Simulation summary

With r2SCAN+rVV10+SOC, we obtain for trigonal NbMo3Se2Te6 in P3m1, no. 156 a net magnetic moment μ of 0.07 μ_B/atom.
Calculations on monoclinic BiFeO3 (bismuth iron oxide) in Pm, no. 6 with DFT-r2SCAN (remark: not the ground state) yield a net magnetic moment μ of 1.00 μ_B/atom. When BiFeO3 (perovskite) is measured, the saturation moment per atom is 0.01 μB (in a saturating field, 5 K, weak ferromagnetism of canted antiferromagnet, epitaxial film, SQUID magnetometry).
With PBEsol+SOC, we obtain for monoclinic Mn-Au compound MnAu4 in C2/m, no. 12 (remark: not the ground state) a net magnetic moment μ of 0.00 μ_B/atom. In the lab, MnAu4 (Ni4Mo type, I4/m) shows a saturation moment per atom of 0.83 μB (0 K, ordered state).
With r2SCAN+rVV10, we obtain for rhombohedral VS2 (vanadium(IV) sulfide) in R-3m, no. 166 (biaxially strained by -0.8% in the (0001) plane) a net magnetic moment μ of 0.25 μ_B/atom.
With r2SCAN+SOC, we obtain for cubic Mn-Au-Ga compound MnAu2Ga in Fm-3m, no. 225 a net magnetic moment μ of 1.07 μ_B/atom.
With DFT-HSE06, we obtain for tetragonal Mg-Sc-Co compound MgSc3Co2 in P4/mmm, no. 123 a net magnetic moment μ of 0.19 μ_B/atom.
With DFT-r2SCAN, we obtain for monoclinic Ni-Cu-Zn compound Ni2CuZn in C2/m, no. 12 (with the lattice vectors of Ir2CuZn) a net magnetic moment μ of 0.22 μ_B/atom.
Calculations on orthorhombic Mn5Si (manganese silicide) in Cmmm, no. 65 with WC yield a net magnetic moment μ of 0.50 μ_B/atom.
Calculations on rhombohedral PdRuF6 (palladium ruthenium fluoride) in R-3, no. 148 ((0001) in-plane biaxial strain of +1%, no out-of-plane cell relaxation) with DFT-HSE06 yield a net magnetic moment μ of 0.50 μ_B/atom.
Calculations on tetragonal SrMn2C2 (strontium manganese carbide) in I4/mmm, no. 139 with optB88-vdW (remark: doubtful: it relaxed to a cell whose proportions differ from the given one's by over 8%) yield a net magnetic moment μ of 0.36 μ_B/atom.
With BEEF-vdW, we obtain for hexagonal Co2Si (dicobalt silicide) in P-62m, no. 189 a net magnetic moment μ of 0.58 μ_B/atom.
Calculations on monoclinic Gd2Si2O7 (gadolinium disilicate) in C2/m, no. 12 (10 GPa) with DFT-HSE06 yield a net magnetic moment μ of 1.27 μ_B/atom.
Calculations on hexagonal Mn-Ga compound MnGa2 in P6/mmm, no. 191 with PBEsol+SOC yield a net magnetic moment μ of 0.00 μ_B/atom.
Calculations on cubic W-Mn-Ga compound WMn2Ga in Fm-3m, no. 225 with DFT-PBEsol yield a net magnetic moment μ of 0.22 μ_B/atom.
Calculations on cubic TiCo2Ge (titanium cobalt germanide) in Fm-3m, no. 225 (biaxially strained by +2% in the (110) plane) with DFT (LDA) yield a net magnetic moment μ of 0.36 μ_B/atom. Experiment gives unstrained TiCo2Ge (L2_1, Fm-3m) a saturation moment per atom of 0.485 μB.
Calculations on L12 Pt3Ni in Pm-3m with DFT-r2SCAN (remark: doubtful) yield a net magnetic moment μ of 0.45 μ_B/atom.